In4Rh2IrBa in No. 166, +1.5% biaxial strain in the (11-20) plane by r2SCAN -> average DOS within approximately ±0.2 eV of the Fermi level 0.526 states/eV per atom, strain energy E_s 4.175 meV/atom, average of the two in-plane principal stresses (tension taken as positive) 1.890 GPa
Mo4CoRh in F-43m by TPSS -> average DOS within approximately ±0.2 eV of the Fermi level 0.795 states/eV per atom, degree of spin polarisation around E_F 2.54 %, highest spin moment of any atom 1.538 Bohr magnetons
InAu2Y2 in No. 127 by PBEsol -> average DOS within approximately ±0.2 eV of the Fermi level 0.665 states/eV per atom
Pd6SbTe2 in No. 107, -0.5% biaxial strain in the (001) plane by HSE06 -> average DOS within approximately ±0.2 eV of the Fermi level 0.339 states/eV per atom, strain energy E_s 0.391 meV/atom, average of the two in-plane principal stresses (tension taken as positive) -0.575 GPa
PuBr3, sheet by PBEsol+SOC (remark: doubtful) -> average DOS within approximately ±0.2 eV of the Fermi level 1.964 states/eV per atom
Nb2Ta2CN3 in No. 8, -3% uniaxial strain along [100] by MN12-L -> average DOS within approximately ±0.2 eV of the Fermi level 0.294 states/eV per atom
Bi2SnHg in No. 225 by r2SCAN (remark: doubtful) -> average DOS within approximately ±0.2 eV of the Fermi level 0.638 states/eV per atom, ⟨v_F⟩ 8.574 10⁵ m/s
InZnPt2Mg2 in No. 115, at 2 GPa by r2SCAN+D3(BJ)-ATM -> average DOS within approximately ±0.2 eV of the Fermi level 0.390 states/eV per atom
ScInTe2 in R-3m by r2SCAN -> average DOS within approximately ±0.2 eV of the Fermi level 0.212 states/eV per atom, ⟨v_F⟩ 2.434 10⁵ m/s, arithmetic mean of the Voigt and Reuss shear moduli 22.87 GPa, modulus of elasticity (Hill average) 56.09 GPa, elastic constant C11 66.14 GPa, elastic constant C12 17.65 GPa
TiRu4Mo3 in No. 139 by HSE06 -> average DOS within approximately ±0.2 eV of the Fermi level 0.343 states/eV per atom, arithmetic mean of the Voigt and Reuss shear moduli 109.4 GPa, modulus of elasticity (Hill average) 290.5 GPa, elastic constant C11 399.6 GPa, elastic constant C12 219.1 GPa, elastic constant C13 217.2 GPa
In4AlN3As2 in Cm by r2SCAN -> average DOS within approximately ±0.2 eV of the Fermi level 0.064 states/eV per atom
zirconium monosulfide in No. 189 by HSE12s -> average DOS within approximately ±0.2 eV of the Fermi level 0.209 states/eV per atom
NbCo3Si5 in I-4m2 by r2SCAN -> average DOS within approximately ±0.2 eV of the Fermi level 0.303 states/eV per atom, arithmetic mean of the Voigt and Reuss shear moduli 89.39 GPa, modulus of elasticity (Hill average) 232.3 GPa, elastic constant C11 327.2 GPa, elastic constant C12 110.7 GPa, elastic constant C13 141.4 GPa
NbK2Cl2Br4 in No. 12, at 1 GPa by PBEsol -> average DOS within approximately ±0.2 eV of the Fermi level 0.919 states/eV per atom
Nb4P5 in No. 87 by r2SCAN-L -> average DOS within approximately ±0.2 eV of the Fermi level 0.556 states/eV per atom
yttrium dicarbide in No. 12 by r2SCAN -> average DOS within approximately ±0.2 eV of the Fermi level 0.098 states/eV per atom, arithmetic mean of the Voigt and Reuss shear moduli 58.68 GPa, modulus of elasticity (Hill average) 151.4 GPa, Poisson's ratio (Voigt–Reuss–Hill average) 0.291, isotropic aggregate V_P 6.480 km s⁻¹, speed of sound (shear waves, polycrystal) 3.521 km s⁻¹
Y2ZrO2 in I4/mmm by PBEsol+U+SOC -> average DOS within approximately ±0.2 eV of the Fermi level 0.997 states/eV per atom
BiCuAg in No. 139, -1.2% uniaxial strain along [100] by PBEsol -> average DOS within approximately ±0.2 eV of the Fermi level 0.407 states/eV per atom, strain energy E_s 0.541 meV/atom, σ_uniaxial (tensile > 0) -0.797 GPa
CuRhLu2Ge4 in No. 38, -3% uniaxial strain along [010] by BEEF-vdW -> average DOS within approximately ±0.2 eV of the Fermi level 0.298 states/eV per atom
SnTi3 in No. 221, +3.38% shear strain between [110] and [001] by r2SCAN -> average DOS within approximately ±0.2 eV of the Fermi level 1.233 states/eV per atom, strain energy E_s 6.282 meV/atom, shear stress component 3.284 GPa
Rb2ScRuO6 in Fm-3m by MS0 -> average DOS within approximately ±0.2 eV of the Fermi level 0.458 states/eV per atom
CoTi5Si2 in No. 115 by PBEsol -> average DOS within approximately ±0.2 eV of the Fermi level 1.245 states/eV per atom, arithmetic mean of the Voigt and Reuss shear moduli 57.63 GPa, modulus of elasticity (Hill average) 153.7 GPa, elastic constant C11 242.4 GPa, elastic constant C12 116.7 GPa, elastic constant C13 84.94 GPa
Ru2Mo3V4 in No. 164, at 8 GPa by SOGGA -> average DOS within approximately ±0.2 eV of the Fermi level 0.670 states/eV per atom
Rh2MgCa2 in No. 71 by r2SCAN -> average DOS within approximately ±0.2 eV of the Fermi level 0.441 states/eV per atom, arithmetic mean of the Voigt and Reuss shear moduli 29.97 GPa, modulus of elasticity (Hill average) 78.39 GPa, Poisson's ratio (Voigt–Reuss–Hill average) 0.308, isotropic aggregate V_P 4.722 km s⁻¹, speed of sound (shear waves, polycrystal) 2.488 km s⁻¹